DFT results

In the lab, unstrained ZnO (P63mc) shows a band gap of 3.35 eV (300 K).
Task: estimate the PBE result for zinc oxide (ZnO) (No. 136) (+0.5% biaxial strain in the (001) plane).
Answer: theoretical minimum vertical band gap 0.715 eV

Q: What does HSE06@PBE give for Ge2Bi2Te5 (Cm) (+1.5% uniaxial strain along [100])?
A: The theoretical minimum vertical band gap is 0.624 eV.

Q: What does optB88-vdW give for a nanosheet of HfZrSiGeTe8 (+1% uniaxial strain along a shortest lattice vector)?
A: The theoretical minimum vertical band gap is 0.892 eV.

Task: estimate the PBEsol result for ordered W0.75Mo0.25O3 (No. 148).
Answer: theoretical minimum vertical band gap 0.246 eV